| crystal | symmetry | theory | result |
|---|---|---|---|
| Cs₂KBiCl₆ | P2₁/c | r²SCAN+rVV10 | distance to the convex hull 10 meV atom⁻¹; cohesive energy (E_coh) 3.24 eV per atom; crystal density 3.49 g/cm³; formation energy with SOC -1.909 eV per atom |
| InTi₄S₈ | F4̄3m | DFT-r2SCAN | average Bader charge of In 1.37 e; average Bader charge of Ti 1.77 e; average Bader charge of S -1.06 e |
| AgClO₄·H₂O | Pbca | r²SCAN+rVV10 | distance to the convex hull 112 meV atom⁻¹; cohesive energy (E_coh) 3.02 eV per atom; crystal density 3.73 g/cm³ |
| TiNbNi | Ima2 | DFT-r2SCAN | imaginary part of the interband dielectric function at 3 eV 17; imaginary part of the interband dielectric function at 5 eV 9.4 |
| KPd₂Te₃ | R3̄m | r²SCAN+rVV10 | shortest Pd–Te distance 2.62 angstrom; shortest K–Pd distance 3.32 angstrom |
| ThS₂Br₂ | C2/m | r²SCAN+rVV10 | electron effective mass along a direction 3° from [101] 1.6 m_0; electron effective mass along b 4.7 m_0; electron effective mass along a direction 2° from [101̄] 6.0 m_0 |
| Tl₂CeCl₆ | P2₁/c | r²SCAN+rVV10 shifted to the HSE06 gap | principal refractive index at 589 nm (16° from a) 2.06; refractive index at 589 nm for light polarized along b 2.06; principal index of refraction at λ = 589 nm with vibration direction 51° from c 2.07 |
| Ba₂Sr₃LaTe₆ | C2/m | r²SCAN+rVV10 | single-crystal elastic constant C46 -6.5 GPa |